When Si–O bond cleavage in Si(OSiH3)F2-OSiH3 (a cluster model of SiO2) by HF in aqueous solution (extra explicit waters: 3, etchant: 1 M, mechanism: associative) is calculated with ωB97M-V/C-PCM//B3LYP-D4 (remark: this method missed its lab check), the Gibbs free energy of association of the separated reactants into the reactant complex at 25 °C is 32.8 kJ/mol, the Gibbs free energy of the first transition state (Si-F bond formation and 2 H transfers) relative to the separated reactants at 25 °C is 49.2 kJ/mol, the relative Gibbs energy of intermediate 1 (adduct, 25 °C, separated reactants = 0) is 32.3 kJ/mol, the ΔG of the second intermediate vs. separated reactants (adduct, 25 °C) is 40.9 kJ/mol, the G_rel of the 3rd TS (Si-O bond-breaking step, T = 25 °C, zero at isolated reactants) is 46.6 kJ/mol and the ΔG of the product complex vs. separated reactants (25 °C) is 39.7 kJ/mol.
When the aqueous cleavage of the Si-O bond of Si(OH)3-OH by NH3 (3 further explicit waters, etchant at 1 mol/L, associative path) is calculated with DLPNO-CCSD(T)/CBS//B3LYP-D4 plus ωB97M-V/SMD solvation (remark: this method missed its lab check), the Gibbs free energy of association of the separated reactants into the reactant complex at 25 °C is 15.0 kJ/mol, the ΔG_TS1 relative to the sum of the isolated reactants (Si–N bond making, T = 25 °C) is 58.1 kJ/mol, the relative Gibbs energy of intermediate 1 (adduct, 25 °C, separated reactants = 0) is 43.4 kJ/mol, the ΔG of the second intermediate vs. separated reactants (adduct, 25 °C) is 118.8 kJ/mol and the ΔG of the product complex vs. separated reactants (25 °C) is 45.7 kJ/mol.
When the breaking of the Ge-Si bond in a cluster model of SiGe, GeHF2-SiH3, on reaction with OH⁻ in the aqueous phase (extra explicit waters: 3, etchant: 1 M, mechanism: associative) is calculated with ωB97M-V/C-PCM//B3LYP-D4 (remark: this method missed its lab check), the Gibbs free energy of association of the separated reactants into the reactant complex at 25 °C is 32.4 kJ/mol, the relative Gibbs energy of intermediate 1 (adduct, 25 °C, separated reactants = 0) is -49.2 kJ/mol, the relative free energy of the bond-cleaved second intermediate bearing a new group on its center (25 °C, sum of isolated reactants set to zero) is 76.2 kJ/mol and the ΔG of the product complex vs. separated reactants (25 °C) is -92.1 kJ/mol.
We ran LC-ωPBE-D3(BJ)/SMD//B3LYP-D4 on Si–C bond cleavage by aqueous HF2⁻ in the low-k organosilicate cluster model Si(OH)F2-CH3 (extra explicit waters: 3, etchant: 1 M, mechanism: associative) (remark: this method missed its lab check) and found that its Gibbs free energy of association of the separated reactants into the reactant complex at 25 °C is 23.5 kJ/mol, its ΔG_TS1 relative to the sum of the isolated reactants (Si–F bond making, T = 25 °C) is 39.9 kJ/mol, its relative Gibbs energy of intermediate 1 (adduct, 25 °C, separated reactants = 0) is 22.4 kJ/mol, its Gibbs free energy of TS2 (Si–F bond formation with H transfer) relative to the separated reactants at 25 °C is 82.2 kJ/mol, its ΔG of the second intermediate vs. separated reactants (adduct, 25 °C) is 77.5 kJ/mol and its free energy of the third transition state (3 hydrogen transfers) relative to the isolated reactants at 25 °C is 81.2 kJ/mol.
We ran LC-ωPBE-D3(BJ)/SMD//B3LYP-D4 on the aqueous cleavage of the Si-O bond of Si(C2H5)(OH)2-OSiH3 (a cluster model of a low-k film or a silane's monolayer) by F⁻ (extra explicit waters: 3, etchant: 1 M, mechanism: associative) (remark: this method missed its lab check) and found that its Gibbs free energy of association of the separated reactants into the reactant complex at 25 °C is 29.0 kJ/mol, its ΔG_TS1 relative to the sum of the isolated reactants (Si–F bond making, T = 25 °C) is 68.7 kJ/mol, its ΔG(separated reactants → intermediate adduct) at 25 °C is 56.6 kJ/mol, its Gibbs energy of the Si–O cleavage transition state (TS2) at 25 °C measured from the reactants at infinite separation is 78.8 kJ/mol and its ΔG of the product complex vs. separated reactants (25 °C) is 44.7 kJ/mol.
We ran ωB97M-V/SMD//B3LYP-D4 on the aqueous cleavage of the Ge-O bond of GeH3-OH by HF2⁻ (3 further explicit waters, etchant at 1 mol/L, associative path) (remark: this method missed its lab check) and found that its Gibbs free energy of association of the separated reactants into the reactant complex at 25 °C is 18.8 kJ/mol, its ΔG(separated reactants → intermediate adduct) at 25 °C is 19.8 kJ/mol and its ΔG of the product complex vs. separated reactants (25 °C) is 7.0 kJ/mol.
We ran r2SCAN-D4/SMD//B3LYP-D4 on the aqueous cleavage of the Si-Si bond of SiH-Si across the dimer of a nine-atom cage cut from Si(100) and capped with H (a cluster model of silicon) by HF (3 further explicit waters, etchant at 1 mol/L, direct path with no adduct) (remark: this method missed its lab check) and found that its Gibbs free energy of association of the separated reactants into the reactant complex at 25 °C is 27.5 kJ/mol, its G(intermediate) − G(separated reactants) at 25 °C (bond broken, new group on the center) is 86.7 kJ/mol and its ΔG of the product complex vs. separated reactants (25 °C) is -29.5 kJ/mol.
When the Si–O bond-breaking reaction in the etching of SiO2 by aqueous OH⁻ with N(CH3)4⁺, modeled by the Si(OSiH3)2F-OSiH3 cluster (associative route in 1 M pre-associated etchant with 3 extra explicit solvent waters) is calculated with PBE0-D3(BJ)/SMD//B3LYP-D4 (remark: this method missed its lab check), the Gibbs free energy of association of the separated reactants into the reactant complex at 25 °C is 22.7 kJ/mol, the ΔG_TS1 relative to the sum of the isolated reactants (Si–O bond making, T = 25 °C) is 43.1 kJ/mol, the ΔG(separated reactants → intermediate adduct) at 25 °C is -23.2 kJ/mol, the Gibbs energy of the Si–O cleavage transition state (TS2) at 25 °C measured from the reactants at infinite separation is 19.1 kJ/mol and the ΔG of the product complex vs. separated reactants (25 °C) is -25.5 kJ/mol.
When the aqueous cleavage of the Si-Si bond of SiH(OH)-SiH2 in the ring SiH(OH)(SiH2)3 (a cluster model of amorphous silicon) by water (+3 explicit H2O, pure H2O, direct, no adduct) is calculated with DLPNO-CCSD(T)/CBS//B3LYP-D4 plus ωB97M-V/SMD solvation (remark: this method missed its lab check), the Gibbs free energy of association of the separated reactants into the reactant complex at 25 °C is 18.3 kJ/mol, the G_rel of TS1 (Si-O formation, Si-Si scission, H transfer, T = 25 °C, isolated reactants as zero) is 75.3 kJ/mol, the G(intermediate) − G(separated reactants) at 25 °C (bond broken, new group on the center) is 37.5 kJ/mol, the Gibbs free energy of TS2 (2 H transfers) relative to the separated reactants at 25 °C is 41.4 kJ/mol and the ΔG of the product complex vs. separated reactants (25 °C) is -122.9 kJ/mol.
We ran ωB97M-V/C-PCM//B3LYP-D4 on the aqueous cleavage of the Si-O bond of Si(OSiH3)2(CH3)-OSiH3 (a cluster model of a low-k organosilicate) by H2SO4 (3 further explicit waters, etchant at 1 mol/L, its parts already together, associative path) (remark: this method missed its lab check) and found that its Gibbs free energy of association of the separated reactants into the reactant complex at 25 °C is 33.9 kJ/mol, its ΔG_TS1 referenced to the separate reactants (Si–O bond making and H transfer, T = 25 °C) is 80.1 kJ/mol, its ΔG(separated reactants → intermediate adduct) at 25 °C is 69.5 kJ/mol, its free energy of the second transition state (Si–O bond breaking and hydrogen transfer) with respect to the isolated reactants at 25 °C is 70.9 kJ/mol and its ΔG of the product complex vs. separated reactants (25 °C) is 29.4 kJ/mol.
We ran LC-ωPBE-D3(BJ)/SMD//B3LYP-D4 on the aqueous-phase hydrolysis of the Si-C linkage by H3O⁺ in the SiF3-CH3 cluster representing a low-κ organosilicate dielectric (1 further explicit water, etchant at 1 mol/L, associative path) (remark: this method missed its lab check; with so few waters the separated reactants lie too high, so the etchant seems too reactive) and found that its Gibbs free energy of association of the separated reactants into the reactant complex at 25 °C is 37.3 kJ/mol, its ΔG(separated reactants → intermediate adduct) at 25 °C is 82.5 kJ/mol and its Gibbs energy of the second transition state relative to the separated reactants (Si-O forms, Si-C breaks and H transfer, 25 °C) is 202.0 kJ/mol.
We ran PBE0-D3(BJ)/SMD//B3LYP-D4 on Si–O bond cleavage in SiF3-OSi(OH)3 (a cluster model of SiO2) by H3PO4 in aqueous solution (extra explicit waters: 3, etchant: 1 M, mechanism: associative) (remark: this method missed its lab check) and found that its Gibbs free energy of association of the separated reactants into the reactant complex at 25 °C is 12.5 kJ/mol, its ΔG_TS1 referenced to the separate reactants (Si–O bond making and H transfer, T = 25 °C) is 15.9 kJ/mol, its relative Gibbs energy of intermediate 1 (adduct, 25 °C, separated reactants = 0) is 3.6 kJ/mol, its ΔG(separated reactants → transition state 2) for forming the Si–O bond at 25 °C is 33.6 kJ/mol, its ΔG of the second intermediate vs. separated reactants (adduct, 25 °C) is 20.2 kJ/mol and its Gibbs energy of the third reaction intermediate (adduct) minus the summed Gibbs energies of the individual reactants at 25 °C is 21.8 kJ/mol.
We ran ωB97M-V/SMD//B3LYP-D4 on HF-induced splitting of Hf(OH)3-OHf(OH)3 (HfO2 model cluster) at its Hf–O bond with H3O⁺ as co-reactant under aqueous conditions (3 extra explicit H2O, [preassociated etchant] = 1 M, via initial coordination of the entering group to the metal) (remark: this method missed its lab check; includes the metal's uptake of water; the metal may hold too few waters; forms with a further bridge, which can be much lower, were left out) and found that its Gibbs free energy of association of the separated reactants into the reactant complex at 25 °C is -167.6 kJ/mol, its ΔG_TS1 relative to the sum of the isolated reactants (Hf–F bond making, T = 25 °C) is -124.3 kJ/mol, its Gibbs energy with respect to the infinitely separated reactants of the intermediate with the bond intact and a new group other than water coordinated to the metal at 25 °C is -206.0 kJ/mol, its Gibbs energy of the Hf–O cleavage transition state (TS2) at 25 °C measured from the reactants at infinite separation is -138.5 kJ/mol and its ΔG of the product complex vs. separated reactants (25 °C) is -186.8 kJ/mol.
When the GeH2(GeH3)-GeH3 + H3PO4 reaction in water (Ge-Ge cleavage, Ge cluster model) (reactants plus 3 explicit H2O, etchant conc. 1 M, direct non-adduct route) is calculated with ωB97M-V/SMD//B3LYP-D4 (remark: this method missed its lab check), the Gibbs free energy of association of the separated reactants into the reactant complex at 25 °C is 29.9 kJ/mol, the G_rel of TS1 (Ge-O formation, Ge-Ge scission, H transfer, T = 25 °C, isolated reactants as zero) is 169.1 kJ/mol, the G(intermediate) − G(separated reactants) at 25 °C (bond broken, new group on the center) is 160.0 kJ/mol and the ΔG of the product complex vs. separated reactants (25 °C) is 28.2 kJ/mol.
When the splitting of the silicon model compound SiHF2-SiH3 at the Si-Si bond by HF in water (extra explicit waters: 3, etchant: 1 M, mechanism: associative) is calculated with r2SCAN-D4/SMD//B3LYP-D4 (remark: this method missed its lab check), the Gibbs free energy of association of the separated reactants into the reactant complex at 25 °C is 22.3 kJ/mol, the Gibbs free energy of the first transition state (Si-F bond formation and 2 H transfers) relative to the separated reactants at 25 °C is 22.7 kJ/mol, the ΔG(separated reactants → intermediate adduct) at 25 °C is 8.8 kJ/mol, the free-energy change at 25 °C on going from the separated reactants to the second transition state (in which Si–Si breaks and H is transferred) is 69.1 kJ/mol and the ΔG of the product complex vs. separated reactants (25 °C) is -100.6 kJ/mol.
We ran LC-ωPBE-D3(BJ)/SMD//B3LYP-D4 on the SiHF2-SiH3 + HO2⁻ reaction in water (Si–Si bond oxidation, silicon cluster model) (3 more waters included explicitly, 1 mol dm⁻³ etchant, oxidation proceeds stepwise) (remark: this method missed its lab check) and found that its Gibbs free energy of association of the separated reactants into the reactant complex at 25 °C is 19.9 kJ/mol, its relative Gibbs energy of intermediate 1 (adduct, 25 °C, separated reactants = 0) is 6.5 kJ/mol, its Gibbs energy of the second transition state relative to the separated reactants (Si-O forms and Si-O breaks, 25 °C) is 24.6 kJ/mol, its Gibbs energy of the second intermediate relative to the separated reactants (with the bond whole, 25 °C) is 9.9 kJ/mol, its Gibbs energy of the third reaction intermediate (adduct) minus the summed Gibbs energies of the individual reactants at 25 °C is -44.5 kJ/mol and its Gibbs energy of the fourth transition state relative to the separated reactants (Si-O forms, Si-Si breaks and O-O breaks, 25 °C) is 7.7 kJ/mol.
We ran PBE0-D3(BJ)/SMD//B3LYP-D4 on the aqueous reaction Si(NH2)2F-NHSiH3 + F⁻ (Si–N cleavage, SiN_x cluster model) (extra explicit waters: 4, etchant: 1 M, mechanism: associative) (remark: this method missed its lab check) and found that its Gibbs free energy of association of the separated reactants into the reactant complex at 25 °C is 17.0 kJ/mol, its ΔG_TS1 referenced to the separate reactants (Si–O bond making and H transfer, T = 25 °C) is 66.3 kJ/mol, its relative Gibbs energy of intermediate 1 (adduct, 25 °C, separated reactants = 0) is 44.6 kJ/mol, its Gibbs free energy of TS2 (2 H transfers) relative to the separated reactants at 25 °C is 49.3 kJ/mol, its ΔG of the second intermediate vs. separated reactants (adduct, 25 °C) is -23.2 kJ/mol and its Gibbs energy ΔG of transition state 3 (silicon–fluorine bond formation) at 25 °C with respect to the reactants at infinite separation is 51.2 kJ/mol.
When the aqueous cleavage of the Si-Sn bond of SiH3-SnH3 (a cluster model of SiGeSn) by HF (3 further explicit waters, etchant at 1 mol/L, associative path) is calculated with ωB97M-V/C-PCM//B3LYP-D4 (remark: this method missed its lab check), the Gibbs free energy of association of the separated reactants into the reactant complex at 25 °C is 43.3 kJ/mol, the Gibbs free energy of the first transition state (Si-F bond formation and 2 H transfers) relative to the separated reactants at 25 °C is 72.5 kJ/mol, the relative Gibbs energy of intermediate 1 (adduct, 25 °C, separated reactants = 0) is 72.9 kJ/mol, the relative free energy of the bond-cleaved second intermediate bearing a new group on its center (25 °C, sum of isolated reactants set to zero) is 69.6 kJ/mol, the free energy of the third transition state (2 hydrogen transfers) relative to the isolated reactants at 25 °C is 65.9 kJ/mol and the ΔG of the product complex vs. separated reactants (25 °C) is -32.8 kJ/mol.
When Si–Si bond scission by HF2⁻ in water for the silicon model cluster Si(OH)3–SiH2OH (extra explicit waters: 3, etchant: 1 M, mechanism: associative) is calculated with LC-ωPBE-D3(BJ)/SMD//B3LYP-D4 (remark: this method missed its lab check), the Gibbs free energy of association of the separated reactants into the reactant complex at 25 °C is 8.3 kJ/mol, the ΔG_TS1 referenced to the separate reactants (Si–F bond making and H transfer, T = 25 °C) is 42.0 kJ/mol, the relative Gibbs energy of intermediate 1 (adduct, 25 °C, separated reactants = 0) is 35.0 kJ/mol, the Gibbs energy change from the separated reactants to transition state 2 (Si–Si bond scission) at 25 °C is 85.8 kJ/mol, the relative free energy of the bond-cleaved second intermediate bearing a new group on its center (25 °C, sum of isolated reactants set to zero) is 58.6 kJ/mol and the free energy of the third transition state (2 hydrogen transfers) relative to the isolated reactants at 25 °C is 61.8 kJ/mol.
We ran r2SCAN-D4/SMD//B3LYP-D4 on the aqueous oxidation of the Si-H bond of Si(OSiH3)3-H (a cluster model of silicon's native oxide) by ClO⁻ (3 more waters included explicitly, 1 mol dm⁻³ etchant, oxidation proceeds stepwise) (remark: this method missed its lab check) and found that its Gibbs free energy of association of the separated reactants into the reactant complex at 25 °C is 38.0 kJ/mol, its ΔG_TS1 relative to the sum of the isolated reactants (Si–O bond making, T = 25 °C) is 40.2 kJ/mol, its ΔG(separated reactants → intermediate adduct) at 25 °C is 26.5 kJ/mol, its Gibbs energy of the second transition state relative to the separated reactants (H-O forms, Si-H breaks and O-Cl breaks, 25 °C) is 27.5 kJ/mol and its ΔG of the product complex vs. separated reactants (25 °C) is -404.2 kJ/mol.
We ran LC-ωPBE-D3(BJ)/SMD//B3LYP-D4 on aqueous-phase Hf–O bond breaking by the OH⁻ anion in hafnium silicate modeled by the HfF3-OSi(OH)3 cluster (hydrolytic pathway, 1 M etchant, 3 added explicit waters) (remark: this method missed its lab check; includes the metal's uptake of water; the metal may hold too few waters; forms with a further bridge, which can be much lower, were left out) and found that its Gibbs free energy of association of the separated reactants into the reactant complex at 25 °C is -131.2 kJ/mol and its ΔG of the product complex vs. separated reactants (25 °C) is -115.0 kJ/mol.
We ran r2SCAN-D4/SMD//B3LYP-D4 on aqueous Si–N bond cleavage in Si(OH)3-NH2 (Si3N4 cluster model) by H2O with the assistance of NH3 (extra explicit waters: 3, etchant: 1 M, mechanism: associative) (remark: this method missed its lab check) and found that its Gibbs free energy of association of the separated reactants into the reactant complex at 25 °C is 13.1 kJ/mol, its ΔG_TS1 referenced to the separate reactants (Si–O bond making and H transfer, T = 25 °C) is 34.6 kJ/mol, its relative Gibbs energy of intermediate 1 (adduct, 25 °C, separated reactants = 0) is 2.8 kJ/mol, its ΔG of the second intermediate vs. separated reactants (adduct, 25 °C) is -11.2 kJ/mol, its G_rel of the 3rd TS (Si-N bond-breaking step, T = 25 °C, zero at isolated reactants) is 1.4 kJ/mol and its ΔG of the product complex vs. separated reactants (25 °C) is -49.2 kJ/mol.
We ran ωB97M-V/C-PCM//B3LYP-D4 on the aqueous oxidation of the Si-H bond of SiH-H on an edge of a ten-atom cage cut from silicon and capped with H, as on a (100) face (a cluster model of silicon) by H2O2 (3 more waters included explicitly, 1 mol dm⁻³ etchant, oxidation proceeds stepwise) (remark: this method missed its lab check) and found that its Gibbs free energy of association of the separated reactants into the reactant complex at 25 °C is 38.8 kJ/mol, its ΔG(separated reactants → intermediate adduct) at 25 °C is 111.2 kJ/mol, its TS2 free energy at 25 °C referenced to infinitely separated reactants (H-O bond making, Si-H and O-O bond breaking) is 142.9 kJ/mol and its ΔG of the product complex vs. separated reactants (25 °C) is -385.6 kJ/mol.
We ran LC-ωPBE-D3(BJ)/SMD//B3LYP-D4 on the wet-etch step in which aqueous HF breaks the Al-N bond of [Al(OH)3-NH2]⁻ (model cluster for AlN at high pH) (plus 3 explicit H2O, etchant conc. 1 M, route beginning with attachment of the incoming group to the metal) (remark: this method missed its lab check; includes the metal's uptake of water; the metal may hold too few waters) and found that its Gibbs free energy of association of the separated reactants into the reactant complex at 25 °C is -66.7 kJ/mol, its ΔG_TS1 relative to the sum of the isolated reactants (Al–F bond making, T = 25 °C) is -60.7 kJ/mol, its Gibbs energy with respect to the infinitely separated reactants of the intermediate with the bond intact and a new group other than water coordinated to the metal at 25 °C is -106.7 kJ/mol, its Gibbs energy of the Al–N cleavage transition state (TS2) at 25 °C measured from the reactants at infinite separation is -90.5 kJ/mol and its ΔG of the product complex vs. separated reactants (25 °C) is -100.6 kJ/mol.
We ran LC-ωPBE-D3(BJ)/SMD//B3LYP-D4 on the cleavage of the Si–H bond in the Si(OSiH3)3–H cluster model of native silicon oxide by NH2O⁻ in aqueous solution (extra explicit waters: 3, etchant: 1 M, mechanism: associative) (remark: this method missed its lab check) and found that its Gibbs free energy of association of the separated reactants into the reactant complex at 25 °C is 38.2 kJ/mol, its relative Gibbs energy of intermediate 1 (adduct, 25 °C, separated reactants = 0) is -7.4 kJ/mol, its Gibbs free energy of TS2 (Si–O bond formation with H transfer) relative to the separated reactants at 25 °C is 31.5 kJ/mol, its ΔG of the second intermediate vs. separated reactants (adduct, 25 °C) is 22.4 kJ/mol, its Gibbs energy of the third transition state relative to the separated reactants (Si-H breaks and H transfer, 25 °C) is 42.7 kJ/mol and its ΔG of the product complex vs. separated reactants (25 °C) is -85.1 kJ/mol.
When the H2O2-induced oxidation in water of the Si–Ge linkage in a SiH2(GeH3)–GeH3 cluster representing SiGe (3 more waters included explicitly, 1 mol dm⁻³ etchant, oxidation proceeds stepwise) is calculated with ωB97M-V/C-PCM//B3LYP-D4 (remark: this method missed its lab check), the Gibbs free energy of association of the separated reactants into the reactant complex at 25 °C is 46.5 kJ/mol, the ΔG(separated reactants → intermediate adduct) at 25 °C is 114.8 kJ/mol, the Gibbs free energy of TS2 (Ge–O bond formation, Si–Ge and O–O bond cleavage, H transfer) relative to the separated reactants at 25 °C is 137.3 kJ/mol and the ΔG of the product complex vs. separated reactants (25 °C) is -378.0 kJ/mol.
When the reaction of the F⁻ anion with GeF3–SnH3 (model compound for GeSn) that cleaves the Ge–Sn linkage in water (extra explicit waters: 3, etchant: 1 M, mechanism: associative) is calculated with LC-ωPBE-D3(BJ)/SMD//B3LYP-D4 (remark: this method missed its lab check), the Gibbs free energy of association of the separated reactants into the reactant complex at 25 °C is 43.7 kJ/mol, the relative Gibbs energy of intermediate 1 (adduct, 25 °C, separated reactants = 0) is 4.6 kJ/mol, the ΔG(separated reactants → transition state 2) for forming the Ge–O bond at 25 °C is 20.9 kJ/mol, the ΔG of the second intermediate vs. separated reactants (adduct, 25 °C) is 18.0 kJ/mol, the G_rel of the 3rd TS (Ge-Sn bond-breaking step, T = 25 °C, zero at isolated reactants) is 128.8 kJ/mol and the Gibbs free energy of intermediate 3 (bond cleaved, new group on the central atom) relative to the separated reactants at 25 °C is 119.4 kJ/mol.
When the breaking of the Al-N bond in a cluster model of AlN, Al(OH)2(H2O)-NHAl(OH)2(H2O), on reaction with OH⁻ in the aqueous phase (hydrolytic pathway, 1 M etchant, 3 added explicit waters) is calculated with DLPNO-CCSD(T)/CBS//B3LYP-D4 plus ωB97M-V/SMD solvation (remark: this method missed its lab check; includes the metal's uptake of water; the metal may hold too few waters; forms with a further bridge, which can be much lower, were left out), the Gibbs free energy of association of the separated reactants into the reactant complex at 25 °C is -57.3 kJ/mol, the transition-state Gibbs energy with respect to the separated reactants (Al–N scission, 25 °C) is -3.5 kJ/mol and the ΔG of the product complex vs. separated reactants (25 °C) is -86.9 kJ/mol.
We ran ωB97M-V/SMD//B3LYP-D4 on the aqueous cleavage of the Ga-O bond of Ga(OH)2(H2O)-OZn(OH)(H2O)2 (a cluster model of an oxide of In, Ga, Zn or Sn, such as IGZO or ITO) by HF with H3O⁺ (3 further explicit waters, etchant at 1 mol/L, its parts already together, a path on which the metal first binds the new group) (remark: this method missed its lab check; includes the metal's uptake of water; the metal may hold too few waters; forms with a further bridge, which can be much lower, were left out) and found that its Gibbs free energy of association of the separated reactants into the reactant complex at 25 °C is -75.1 kJ/mol, its ΔG_TS1 relative to the sum of the isolated reactants (Ga–F bond making, T = 25 °C) is -44.2 kJ/mol, its Gibbs energy with respect to the infinitely separated reactants of the intermediate with the bond intact and a new group other than water coordinated to the metal at 25 °C is -105.1 kJ/mol, its free energy of the second transition state (Ga–O bond breaking and hydrogen transfer) with respect to the isolated reactants at 25 °C is -36.5 kJ/mol and its ΔG of the product complex vs. separated reactants (25 °C) is -86.0 kJ/mol.
We ran DLPNO-CCSD(T)/CBS//B3LYP-D4 plus ωB97M-V/SMD solvation on Si(SiH3)3-H + NH3 (Si-H cleavage in water, Si cluster model) (reactants plus 3 explicit H2O, etchant conc. 1 M, direct non-adduct route) (remark: this method missed its lab check) and found that its Gibbs free energy of association of the separated reactants into the reactant complex at 25 °C is 34.8 kJ/mol, its ΔG‡ of the first step (concerted Si–N formation and Si–H cleavage) measured from the separated reactants at 25 °C is 175.5 kJ/mol, its G(intermediate) − G(separated reactants) at 25 °C (bond broken, new group on the center) is 169.7 kJ/mol and its ΔG of the product complex vs. separated reactants (25 °C) is 28.2 kJ/mol.
We ran ωB97M-V/SMD//B3LYP-D4 on the reaction of the F⁻ anion with SiHF2–GeH3 (model compound for SiGe) that cleaves the Si–Ge linkage in water (extra explicit waters: 3, etchant: 1 M, mechanism: associative) (remark: this method missed its lab check) and found that its Gibbs free energy of association of the separated reactants into the reactant complex at 25 °C is 40.2 kJ/mol, its relative Gibbs energy of intermediate 1 (adduct, 25 °C, separated reactants = 0) is -14.3 kJ/mol, its ΔG of the second intermediate vs. separated reactants (adduct, 25 °C) is 17.4 kJ/mol, its G_rel of the 3rd TS (Si-Ge bond-breaking step, T = 25 °C, zero at isolated reactants) is 29.0 kJ/mol, its Gibbs free energy of intermediate 3 (bond cleaved, new group on the central atom) relative to the separated reactants at 25 °C is 10.0 kJ/mol and its ΔG of the product complex vs. separated reactants (25 °C) is -117.5 kJ/mol.
When the aqueous cleavage of the Sn-O bond of Sn(OH)3-OSn(OH)3 (a cluster model of SnO2) by NH3 (3 further explicit waters, etchant at 1 mol/L, a path on which the metal first binds the new group) is calculated with LC-ωPBE-D3(BJ)/SMD//B3LYP-D4 (remark: this method missed its lab check; includes the metal's uptake of water; the metal may hold too few waters; forms with a further bridge, which can be much lower, were left out), the Gibbs free energy of association of the separated reactants into the reactant complex at 25 °C is -92.3 kJ/mol, the ΔG_TS1 relative to the sum of the isolated reactants (Sn–N bond making, T = 25 °C) is -49.1 kJ/mol, the Gibbs energy with respect to the infinitely separated reactants of the intermediate with the bond intact and a new group other than water coordinated to the metal at 25 °C is -122.2 kJ/mol, the Gibbs energy of the Sn–O cleavage transition state (TS2) at 25 °C measured from the reactants at infinite separation is -65.5 kJ/mol and the ΔG of the product complex vs. separated reactants (25 °C) is -72.1 kJ/mol.